First-principles data

Task: estimate the PBEsol ΔSCF on r2SCAN+rVV10 geometries result for an S atom (in OS; bonded to O, and to Si and Ni of the surface) of reacted SOCl2 (split into OS (on Ni and Si) and 2 × Cl (on Si)) on bare NiSi(010), in the setting Pnma, whose b is the shortest axis (coverage 0.89 per nm²) (remark: not checked against measurements; the thin slab distorts; the surface is metastable, as it has a lower form; other products may be lower).
Answer: S 2p3/2 CLS after adding the surface's pre-adsorption work function (ref. S bonded to O and 2 Cl in SOCl₂ gas) -6.58 eV

Q: What does TASK on r2SCAN geometries give for the coherent twin boundary on (111) in silicon carbide (SiC) (F-43m) (rotational twin, 3% compressive strain normal to the plane, including the work against the corresponding constant stress, periodic images 34 Å apart) (remark: not checked against measurements; a shift away from the gap comes only from the repetition; not converged with the faults' spacing)?
A: The theoretical narrowing of the energy gap Eg is -0.064 eV, the VBM shift relative to the perfect crystal is 0.004 eV and the conduction band offset relative to the perfect crystal (positive upward) is 0.069 eV.

Task: estimate the harmonic transition-state theory on optB88-vdW//rev-vdW-DF2 result for breakdown of CCCHCHCC already adsorbed on molybdenum (111) into CCHCHCC* and adsorbed C (remark: the same calculation in rev-vdW-DF2 missed its lab check on barriers).
Answer: log10(kf/s⁻¹) at 200 °C 1.6, log10(kf/s⁻¹) at 300 °C 3.6, log10(kf/s⁻¹) at 400 °C 5.0 and log10 of the reverse rate coefficient in s⁻¹ per surface site at 300 °C, for unit coverages of the reacting species 8.7

Task: estimate the HSE06 on r2SCAN+rVV10 geometries result for erbium-doped Hf₀.₅Zr₀.₅O₂, monoclinic P21/c polymorph, 6.25% cation-site substitution, 1.56% of O sites vacant as compensation (zero stress, one Hf₁₅Zr₁₅Er₂O₆₃ special quasirandom structure (SQS)) (remark: not checked against measurements; 4f levels left out).
Answer: theoretical bandgap energy (counting any defect levels) 5.2 eV

Task: estimate the r2SCAN result for an In atom (bonded to 5 O; to 6 O without the defect; 2.65 Å from the defect) at an O vacancy holding one H (charge -1; as H on metal; the missing O was bonded to 2 In and 2 Zn; nearest metals Zn at 1.7 Å, Zn at 1.9 Å, In at 2.7 Å, In at 2.7 Å and Ga at 3.2 Å) in amorphous InGaZnO₄ quenched at 270 K/ps (remark: such values missed their lab check, which had only other elements; a learned potential made the glass; metals trap two of the electrons, and in HSE06 such forms are almost never as stable as charge +1; includes a lasting rearrangement of the glass).
Answer: C_Q(¹¹⁵In) 339 MHz and ηQ 0.59

Task: estimate the PBE0-D3(BJ) result for the gas-phase reaction Rh(MeCp)(cod) → Rh(MeCp) + cod (cod: 1,5-cyclooctadiene) (remark: not checked against measurements).
Answer: bond dissociation enthalpy at 298 K 358.8 kJ/mol and ΔS of reaction at T = 298 K and p = 1 bar 225 J/(mol K)

Task: estimate the ωB97M-V//r2SCAN+rVV10 result for the etch step *YF3 + HCl(g) → *YF3-Cl + H (on 1 O) (HCl splitting its H-Cl bond) on F-covered bixbyite Y₂O₃(111) with 9.3 F atoms per nm² (cell area 1.94 nm²) (remark: not checked against measurements; the surface has many forms, and lower ones may exist).
Answer: reaction energy relative to the separated reactants -1.63 eV

Task: estimate the optB88-vdW//r2SCAN+rVV10 result for a full inhibitor layer of hexanethiol (bound by HexSH + OH* → C6H13S* + H2O) on amorphous HfO₂ surface bearing 6.7 OH groups per nm² (1.19 nm² surface unit cell, packing density 4.2 molecules/nm²) (remark: r2SCAN+rVV10 missed its lab check on layers' densities and losses; one patch of a glass that a learned potential made; the full layer is unfavourable at 200 °C and 100 Pa).
Answer: mean reaction energy, ΔE_rxn, per molecule -0.28 eV and ΔE for re-adding the most weakly bound molecule to the layer -0.15 eV